* ZrTiCu, (110) film, about 9 Å thick, with Au for the outermost Cu: DFT (PBEsol) mean nearest-neighbour distance 2.701 Å, separation of the outermost nuclei along the surface normal 6.680 Å, substituent–host nearest-neighbor distance in the film 2.633 Å
* Ca3Ga2P4 (space group C2/c): HSE06 hybrid DFT theoretical band gap 1.69 eV
* TiMo2Al2, (100)-oriented slab, about 10 Å thick (on the ordered crystal's own axes), with Pt for the outermost Al: DFT (PBEsol) vacuum work function 4.44 eV
* In3Ga2P5 (space group C2): DFT (PBEsol) directionally averaged hole effective mass (harmonic mean) 0.159 mₑ, Hill shear modulus 39.18 GPa, Young's modulus (Voigt–Reuss–Hill average) 99.44 GPa, polycrystalline Poisson's ratio ν (Hill average) 0.269, hardness (Vickers, empirical estimate) 5.916 GPa
* FrMnBr3 (space group P63/mmc), Te substituting for Br, 1 in 18: r2SCAN meta-GGA (remark: not the ground state) theoretical largest energy gap near the Fermi level 1.287 eV, theoretical energy gap between occupied and unoccupied states 0.389 eV
* Hf2VS4Te2, two-dimensional crystal: vdW-DF2 vacuum work function 5.62 eV
* TiNb3C2P2 (space group P3m1), Se-on-P substitution (Se_P) (next to 3 Nb and 3 Ti), 1 in 8: rev-vdW-DF2 density of states within about 0.4 eV of the Fermi energy 0.314 states/eV per atom
* CrMn2Ni (space group Fm-3m): r2SCAN meta-GGA (remark: doubtful) lowest optical phonon frequency at Γ (imaginary shown as negative) 149.0 cm-1
* Sn2AsTe (space group R3m), Al-on-As substitution (Al_As), 1 in 7: HSE06 hybrid DFT energy of substitution 0.70 eV
* CdHgTe2 (space group P3m1): HSE06 hybrid DFT theoretical largest energy gap near the Fermi level 0.554 eV, theoretical energy gap between occupied and unoccupied states 0.554 eV
* VNiPtSi3 (space group I2_12_12_1): r2SCAN meta-GGA volumetric mass density 7.348 g cm⁻³, mean nearest-neighbour distance 2.379 Å, lattice parameter a 5.562 Å, b-axis length 5.629 Å, lattice constant c 11.23 Å, mean separation ⟨d⟩ between nickel and its 8 closest neighbors 2.367 Å
* InSe, (001)-oriented slab, about 9 Å thick, with Ga for the outermost In: HSE06 hybrid DFT vacuum work function 4.39 eV
* Zr3TaSe8 (space group R-3m), two-dimensional crystal, 2 layers: HISS density of states within about 0.2 eV of the Fermi energy 0.320 states/eV per atom
* YAgSeTe (space group Cmm2), neutral Se self-interstitial (Se_i), 32-atom cell: HSE06 hybrid DFT theoretical largest energy gap near the Fermi level 1.335 eV, theoretical energy gap between occupied and unoccupied states 1.335 eV
* NaBa4CuC2O10 (space group I-42m), neutral vacant Ba site (Va_Ba), 36-atom cell: DFT (PBEsol) net spin magnetic moment per cell 2 μ_B, maximum site-projected spin moment 0.422 μ_B
* TaFe2Sn (space group Fm-3m), neutral Sn-on-Ta antisite, 32-atom cell, from the pure elements: MS1 (remark: not the ground state; doubtful: it includes the strain energy of another functional's geometry) defect formation enthalpy ΔHf 1.12 eV
* CaIrSn (space group P-62m): MACE-MPA-0 (machine-learned potential) (remark: without LO-TO splitting) ω_max(Γ) 182 cm-1
* RbAg3Se2 (space group P-3m1), Br-on-Se substitution (Br_Se), 1 in 12: DD-r2SCANH theoretical energy gap between occupied and unoccupied states 1.500 eV, net spin magnetic moment per cell 1 μ_B, maximum site-projected spin moment 0.162 μ_B
* CuBC4N4 (space group P-43m), Al-on-N substitution (Al_N), 1 in 16: r2SCAN meta-GGA energy of substitution 4.45 eV
* SnGe11 (space group Pm), neutral vacant Ge site (Va_Ge) (site 2 of 11), 24-atom cell: DFT (PBEsol) (remark: doubtful: a label or description may not fit the structure that was computed) density of states within about 0.4 eV of the Fermi energy 0.221 states/eV per atom
* tetragonal LaNbO4, Ge-on-Nb substitution (Ge_Nb), 1 in 8: DFT (PBEsol) net spin magnetic moment per cell 1 μ_B, maximum site-projected spin moment 0.104 μ_B
* KLiPdCl6 (space group P312): HSE06 hybrid DFT lattice parameter a 6.385 Å, lattice constant c 6.963 Å
* Ag5Zn2Ga4 (space group C2/m): DFT (PBEsol) density of states within about 0.4 eV of the Fermi energy 0.281 states/eV per atom
* (010) Sc6PAs5 surface (space group C2/m), 5.7 Å film: DFT-LDA vacuum work function 4.40 eV